| crystal | symmetry | system | functional | remark | result |
|---|---|---|---|---|---|
| gas-phase protolysis Al(CH3CH(CH3)O)(CH3)2 + HBr → Al(CH3CH(CH3)O)(CH3)Br + CH4 | - | - | transition-state theory with Eckart tunneling on ωB97M-V//ωB97X-D3(BJ) | this method missed its lab check on rates | log10 of the rate constant in cm³ molecule⁻¹ s⁻¹ (100 °C, high-pressure limit) -15.6; log10 of the rate constant in cm³ molecule⁻¹ s⁻¹ (200 °C, high-pressure limit) -15.2; log10 of the rate constant in cm³ molecule⁻¹ s⁻¹ (300 °C, high-pressure limit) -14.9; log10 of the rate constant in cm³ molecule⁻¹ s⁻¹ (400 °C, high-pressure limit) -14.7 |
| amorphous In-Ga-Zn oxide (In:Ga:Zn = 2:1:1) | - | H atom (of a hydroxyl; nearest O at 0.973 and 1.95 Å; its O has Zn at 2.02 Å (which has 4 O), In at 2.11 Å (6 O)) at interstitial H (charge -1; as a hydroxyl; nearest metals Zn at 2.6 Å, Ga at 2.7 Å, In at 2.7 Å, In at 2.7 Å and Zn at 3.1 Å) | DFT (r2SCAN) | such values missed their lab check, which had only other elements; a learned potential made the glass; it may ionize in a larger cell; metals trap two of the electrons, and in HSE06 such forms are almost never as stable as charge +1 | quadrupole coupling C_Q of ²H 0.265 MHz; field-gradient asymmetry η 0.05 |
| the third transition state in the aqueous cleavage of the Si-Si bond of SiF3-SiH(SiH3)2 (a cluster model of silicon) by OH⁻ | - | 3 further explicit waters, etchant at 1 mol/L, associative path; at this point: H transfer | B3LYP-D4/C-PCM | - | Si-Si distance (bond to the leaving group) 4.478 Å; magnitude of the imaginary frequency 437 cm-1 |
| Pd_4/θ-TaN(0001):NH (1 ML, on the next N sites) | - | adsorption only, no surface reaction | DFT (PBEsol) | the same calculation in r2SCAN+rVV10 missed its lab check; a lower flat form between the capping groups may have been missed; an idealized termination | energy of the heaped or upright form less the flat-lying form -1.19 eV |
| bare Ta(110) following oxygen adsorption, 6.5 × 10¹⁴ cm⁻² O added | - | reaction 1/2 O2(g) → O(surface), 0.92 nm² supercell | RPBE//r²SCAN+rVV10 | r2SCAN+rVV10 missed its lab check | mean reaction energy (from zero up to this coverage) -4.53 eV; mean reaction energy (from 4.3 per nm² up to this coverage) -4.35 eV |
| silylated α-cristobalite SiO2(101) (OSiMe3 coverage 2.4 nm⁻², OH coverage 2.4 nm⁻²) | - | band of the symmetric Si-C stretch of CH3 bonded to Si (mixed with the symmetric Si-O stretch of O bonded to two Si; 4 modes per cell), 1.6 nm² surface cell | rev-vdW-DF2 | not checked against measurements; one of several forms of this termination; less sure, as it couples to atoms that were held | infrared intensity (per cell, field normal to the surface) 15 km/mol |
| (111)-oriented aluminum with 3.6 × 10¹⁴ fluorine atoms/cm² added to its bare surface | - | recoil ejection of AlF from the surface, kick along the outward normal to the group AlF as a whole with ligands that it shared with its neighbours, which has 8 Al-Al and 1 F-Al bonds to the surface and whose Al lies 3.72 Å below the highest atom, 0.83 nm² cell at 0 K | DFT (r2SCAN) | - | mean length of its Al-Al bonds to the surface (before the kick) 2.86 Å; length of its F-Al bond to the surface (before the kick) 1.78 Å; Al-F bond length within the group (before the kick) 1.89 Å; total Bader charge of the group (before the kick) -0.45 e; Bader charge of the kicked Al (before the kick) 0.49 e; mean Bader charge of the Al bonded to it (before the kick) 0.26 e |
| isolated Al2O3(001) slab of 5 cation layers built from the θ phase (C2/m) | - | indices defined for lattice constants 11.8, 2.9, 5.6 Å, nothing adsorbed | r²SCAN+rVV10 | this method missed its lab check | change from the bulk in the spacing between cation layers 1 and 2 (counted from the face with the higher vacuum level) 1.1 %; change from the bulk in the spacing between cation layers 2 and 3 (counted from the face with the higher vacuum level) 1.6 %; change from the bulk in the spacing between cation layers 3 and 4 (counted from the face with the higher vacuum level) -1.2 %; change from the bulk in the spacing between cation layers 4 and 5 (counted from the face with the higher vacuum level) -0.1 % |
| bare GaN(10-10) | - | N atom (bonded to 2 C and Si, and to Ga of the surface) of intact adsorbed SiH3(NiPr2), coverage 1.01 per nm² | r²SCAN+rVV10 | at best metastable, as a reacted form is lower | shortest bond length N-C 1.52 Å; longest bond length N-C 1.53 Å; bond length N-Si 1.79 Å; bond length N-Ga (to the surface) 2.29 Å; height above the adsorbate-free surface's top heavy atom 2.2 Å |
| C-type (bixbyite) Y2O3(111) without adsorbates | - | O atom (in C5HF6O2; bonded to C, and to 2 Y of the surface) of reacted hexafluoroacetylacetone (enol) (split into C5HF6O2 (on Y) and H (on O)), coverage = 0.52/nm2 | r²SCAN on r²SCAN+rVV10 geometries | other products may be lower | Bader charge of O (ground state) -1.23 e |
| F adatom on single-layer 1T-HfS2 | - | - | r²SCAN+rVV10 | may depend on the cell and k-mesh | distance to the nearest Hf atom (at the easiest hop's saddle) 2.02 Å; height above the clean surface's outermost atom (at the easiest hop's saddle) 0.61 Å; Bader charge (at the easiest hop's saddle) -0.72 e; magnitude of its Hirshfeld spin moment (at the easiest hop's saddle) 0.03 μB |
| cubic TiC (titanium carbide) | Fm-3m, no. 225 | vacancy-assisted gallium migration, substituting for C, as a complex with a vacant C site | DFT (r2SCAN) | not checked against measurements | solute-vacancy binding energy (positive if they attract) 0.07 eV |